DFT results

Ba₂VO₄ (space group P2₁/c) / r2SCANh / computed minimum direct band gap: 1.84 eV / calculated density: 5.37 g/cm³ / energy above the convex hull of competing phases: -15 meV per atom
(1 0 0) K₂S₃O₆ surface (space group Pnma) / r2SCAN / surface energy: 0.22 J m⁻²
orthorhombic CrVO₄ / r2SCAN+U / calculated density: 4.01 g/cm³ / energy above the convex hull of competing phases: -6 meV per atom
MnCoSi2 (space group P21), (20-1) surface, no spin / PBEsol / surface energy: 2.61 J m⁻²
RbK₂Au₃P₂ (space group R3̄m) / AFQMC on cohesion (against r2SCAN+rVV10) / change in cohesive energy on going from DFT to auxiliary-field QMC: -0.20 eV per atom
Pb₂SiSe₄ (space group P2₁/c) / r2SCAN+rVV10 / formation enthalpy: -0.61 eV per atom
MgHgCd₂S₄ (space group I4̄2m) / AFQMC on the volume (with the RPA's size correction) / equilibrium volume V_0 from auxiliary-field QMC: 24.33 Å³ per atom / relative AFQMC correction to the equilibrium volume: -0.6 % / auxiliary-field QMC bulk modulus B: 64 GPa
Rb₆Na₂MnW₆O₂₄·12H₂O (space group R3̄m) / r2SCAN+U+rVV10 (remark: the magnetic order is undecided) / total magnetic moment per atom: 0.04 μB/atom